Computed values

Task: estimate the HSE06 result for TaTiNbMo₅ (Fmm2).
Answer: calculated VBM–CBM gap 0.00 eV

Q: What does optB88-vdW give for Cd₂Hg₂ZnS₅ (Cm)?
A: The calculated VBM–CBM gap is 0.41 eV.